First-principles data

PBEsol gives In4AlBN6 (space group P3m1) a formation energy of -0.10 eV/atom.
PET-OMat-S (machine-learned potential) gives ordered Ta0.75Nb0.25N (space group C2/c, No. 15) a formation energy of -1.10 eV/atom.